Computed values

Na17Al5O16 [Cm]; r2SCAN shifted to the HSE06 gap; static index of refraction (electronic only) 1.56; electronic contribution to the dielectric constant 2.43; refractive index at 589 nm 1.58; birefringence in the long-wavelength limit 0.016; Δn(589 nm) 0.018; Vd 34
YNbON2 [Pmc21]; r2SCAN shifted to the HSE06 gap; static index of refraction (electronic only) 2.61; electronic contribution to the dielectric constant 6.82; refractive index at 589 nm 2.76; birefringence in the long-wavelength limit 0.150; Δn(589 nm) 0.183; Vd 14
Li2AgCuBr4 [Pmn21]; r2SCAN+rVV10 shifted to the HSE06 gap; static index of refraction (electronic only) 1.83; electronic contribution to the dielectric constant 3.34; refractive index at 589 nm 1.87; birefringence in the long-wavelength limit 0.013; Δn(589 nm) 0.016; Vd 27
BeGa2Te4 [I-4, No. 82]; r2SCAN shifted to the HSE06 gap+SOC; static index of refraction (electronic only) 2.97; electronic contribution to the dielectric constant 8.82; refractive index at 589 nm 3.48; birefringence in the long-wavelength limit 0.043; Δn(589 nm) 0.083; direct optical absorption onset E_onset at 1 μm⁻¹ 2.18 eV
RbLi2SnF8 [P-1, No. 2]; r2SCAN shifted to the HSE06 gap; static index of refraction (electronic only) 1.42; electronic contribution to the dielectric constant 2.01; refractive index at 589 nm 1.43; birefringence in the long-wavelength limit 0.126; Δn(589 nm) 0.147; Vd 43
NaMnPaSe4 [Imma, No. 74]; r2SCAN+rVV10 shifted to the HSE06 gap; static index of refraction (electronic only) 2.61; electronic contribution to the dielectric constant 6.83; refractive index at 589 nm 3.25; birefringence in the long-wavelength limit 0.227; Δn(589 nm) 0.217; direct optical absorption onset E_onset at 1 μm⁻¹ 2.05 eV
Rb2KGaAs2 [Ibam, No. 72]; r2SCAN+rVV10 shifted to the HSE06 gap; static index of refraction (electronic only) 2.61; electronic contribution to the dielectric constant 6.81; refractive index at 589 nm 3.21; birefringence in the long-wavelength limit 0.127; Δn(589 nm) 0.147; direct optical absorption onset E_onset at 1 μm⁻¹ 1.49 eV
MgMnInCl5 [C2/c]; r2SCAN+U+rVV10 shifted to the HSE06 gap; static index of refraction (electronic only) 1.84; electronic contribution to the dielectric constant 3.40; refractive index at 589 nm 1.89; birefringence in the long-wavelength limit 0.039; Δn(589 nm) 0.040; Vd 25
YInSe3 [R3m, No. 160]; r2SCAN+rVV10 shifted to the HSE06 gap; static index of refraction (electronic only) 2.60; electronic contribution to the dielectric constant 6.77; refractive index at 589 nm 2.85; birefringence in the long-wavelength limit 0.110; Δn(589 nm) 0.197; direct optical absorption onset E_onset at 1 μm⁻¹ 1.67 eV
ScUBr6 [C2/m, No. 12]; r2SCAN+rVV10 shifted to the HSE06 gap; static index of refraction (electronic only) 2.02; electronic contribution to the dielectric constant 4.07; refractive index at 589 nm 2.31; birefringence in the long-wavelength limit 0.172; Δn(589 nm) 0.681; direct optical absorption onset E_onset at 1 μm⁻¹ 1.94 eV
RbCeS2 [R-3m, No. 166]; r2SCAN+rVV10 shifted to the HSE06 gap; static index of refraction (electronic only) 2.00; electronic contribution to the dielectric constant 3.99; refractive index at 589 nm 2.06; birefringence in the long-wavelength limit 0.097; Δn(589 nm) 0.116; Vd 20
LaNiI [P-3m1, No. 164]; r2SCAN+rVV10 shifted to the HSE06 gap; static index of refraction (electronic only) 4.89; electronic contribution to the dielectric constant 24.0; refractive index at 589 nm 2.48; birefringence in the long-wavelength limit 2.292; Δn(589 nm) 1.612; direct optical absorption onset E_onset at 1 μm⁻¹ 0.42 eV
ilmenite-type lithium metaarsenate; r2SCAN shifted to the HSE06 gap; static index of refraction (electronic only) 1.81; electronic contribution to the dielectric constant 3.28; refractive index at 589 nm 1.83; birefringence in the long-wavelength limit 0.069; Δn(589 nm) 0.073; Vd 58
ZnPSeS2 [C2/m]; r2SCAN+rVV10 shifted to the HSE06 gap; static index of refraction (electronic only) 2.57; electronic contribution to the dielectric constant 6.62; refractive index at 589 nm 2.72; birefringence in the long-wavelength limit 0.382; Δn(589 nm) 0.467; Vd 14
NaCaPaS4 [Imma, No. 74]; r2SCAN+rVV10 shifted to the HSE06 gap; static index of refraction (electronic only) 2.18; electronic contribution to the dielectric constant 4.74; refractive index at 589 nm 2.30; birefringence in the long-wavelength limit 0.179; Δn(589 nm) 0.232; Vd 12
ZnIn2GeN4 [I-42m, No. 121]; r2SCAN shifted to the HSE06 gap; static index of refraction (electronic only) 2.47; electronic contribution to the dielectric constant 6.10; refractive index at 589 nm 2.63; birefringence in the long-wavelength limit 0.006; Δn(589 nm) 0.081; direct optical absorption onset E_onset at 1 μm⁻¹ 1.56 eV
C8H8O6Zn [C2/c]; r2SCAN+rVV10 shifted to the HSE06 gap; static index of refraction (electronic only) 1.76; electronic contribution to the dielectric constant 3.08; refractive index at 589 nm 1.80; birefringence in the long-wavelength limit 0.130; Δn(589 nm) 0.133; Vd 22
CsK2BAs2 [C2/c, No. 15]; r2SCAN+rVV10 shifted to the HSE06 gap; static index of refraction (electronic only) 2.24; electronic contribution to the dielectric constant 5.00; refractive index at 589 nm 2.56; birefringence in the long-wavelength limit 0.677; Δn(589 nm) 1.132; direct optical absorption onset E_onset at 1 μm⁻¹ 2.58 eV
GeO2N [Pm, No. 6]; r2SCAN+rVV10 shifted to the HSE06 gap; static index of refraction (electronic only) 1.63; electronic contribution to the dielectric constant 2.65; refractive index at 589 nm 1.64; birefringence in the long-wavelength limit 0.070; Δn(589 nm) 0.073; Vd 53
Rb4PbP2Se8 [Ibam, No. 72]; r2SCAN shifted to the HSE06 gap+SOC; static index of refraction (electronic only) 2.35; electronic contribution to the dielectric constant 5.50; refractive index at 589 nm 2.56; birefringence in the long-wavelength limit 0.100; Δn(589 nm) 0.173; direct optical absorption onset E_onset at 1 μm⁻¹ 2.49 eV
K2RuO2F4 [C2/m, No. 12]; r2SCAN shifted to the HSE06 gap; static index of refraction (electronic only) 1.85; electronic contribution to the dielectric constant 3.41; refractive index at 589 nm 1.91; birefringence in the long-wavelength limit 0.661; Δn(589 nm) 0.763; direct optical absorption onset E_onset at 1 μm⁻¹ 3.17 eV
BaTi(PO4)2 [P-3m1]; r2SCAN shifted to the HSE06 gap; static index of refraction (electronic only) 1.79; electronic contribution to the dielectric constant 3.20; refractive index at 589 nm 1.83; birefringence in the long-wavelength limit 0.006; Δn(589 nm) 0.002; Vd 24
In(SeH)Se [Pc, No. 7]; r2SCAN+rVV10 shifted to the HSE06 gap; static index of refraction (electronic only) 2.38; electronic contribution to the dielectric constant 5.67; refractive index at 589 nm 2.57; birefringence in the long-wavelength limit 0.114; Δn(589 nm) 0.160; direct optical absorption onset E_onset at 1 μm⁻¹ 2.36 eV
Ba3MgMo2O9 [C2, No. 5]; r2SCAN+U shifted to the HSE06 gap; static index of refraction (electronic only) 2.36; electronic contribution to the dielectric constant 5.59; refractive index at 589 nm 1.99; birefringence in the long-wavelength limit 0.050; Δn(589 nm) 1.349; direct optical absorption onset E_onset at 1 μm⁻¹ 1.83 eV
Ra2Sn [Fm-3m, No. 225]; r2SCAN shifted to the HSE06 gap; static index of refraction (electronic only) 3.45; electronic contribution to the dielectric constant 11.9; refractive index at 589 nm 4.00; direct optical absorption onset E_onset at 1 μm⁻¹ 0.58 eV; calculated absorption edge offset above Eg 0.35 eV; direct optical absorption onset E_onset at 10 μm⁻¹ 1.50 eV
AcZnSnH [P3m1, No. 156]; r2SCAN shifted to the HSE06 gap; static index of refraction (electronic only) 4.25; electronic contribution to the dielectric constant 18.1; refractive index at 589 nm 4.72; birefringence in the long-wavelength limit 0.272; Δn(589 nm) 1.220; direct optical absorption onset E_onset at 1 μm⁻¹ 1.21 eV
Bi2CdGeO6 [Pbcn, No. 60]; r2SCAN shifted to the HSE06 gap; static index of refraction (electronic only) 2.13; electronic contribution to the dielectric constant 4.53; refractive index at 589 nm 2.20; birefringence in the long-wavelength limit 0.089; Δn(589 nm) 0.100; Vd 21
PbNbVO6 [P3, No. 143]; r2SCAN shifted to the HSE06 gap; static index of refraction (electronic only) 2.33; electronic contribution to the dielectric constant 5.42; refractive index at 589 nm 2.45; birefringence in the long-wavelength limit 0.196; Δn(589 nm) 0.221; Vd 13
Rb3Pb2SnCl9 [P-3m1, No. 164]; r2SCAN+rVV10 shifted to the HSE06 gap; static index of refraction (electronic only) 1.97; electronic contribution to the dielectric constant 3.88; refractive index at 589 nm 2.23; birefringence in the long-wavelength limit 0.002; Δn(589 nm) 0.034; direct optical absorption onset E_onset at 1 μm⁻¹ 2.16 eV
C4H6S4 [P21/c, No. 14]; r2SCAN+rVV10 shifted to the HSE06 gap; static index of refraction (electronic only) 2.16; electronic contribution to the dielectric constant 4.67; refractive index at 589 nm 2.61; birefringence in the long-wavelength limit 0.424; Δn(589 nm) 0.864; direct optical absorption onset E_onset at 1 μm⁻¹ 1.96 eV
SrYAuTeSe2 [Cmcm, No. 63]; r2SCAN+rVV10 shifted to the HSE06 gap; static index of refraction (electronic only) 2.79; electronic contribution to the dielectric constant 7.77; refractive index at 589 nm 3.15; birefringence in the long-wavelength limit 0.077; Δn(589 nm) 0.147; direct optical absorption onset E_onset at 1 μm⁻¹ 1.82 eV
C3H12N12O3 [P-1, No. 2]; r2SCAN+rVV10 shifted to the HSE06 gap; static index of refraction (electronic only) 1.71; electronic contribution to the dielectric constant 2.92; refractive index at 589 nm 1.74; birefringence in the long-wavelength limit 0.248; Δn(589 nm) 0.285; Vd 27